Computed values

With PBE0-D3(BJ)//ωB97X-D3(BJ), we obtain for the gas-phase dissociative electron attachment e⁻ + MnMe(CO)3 → MnMe(CO)2⁻ + CO (remark: not checked against measurements; the double hybrid and the other functionals disagree; a ground state's spin is unsure) a thermochemical threshold at 0 K of -0.60 eV.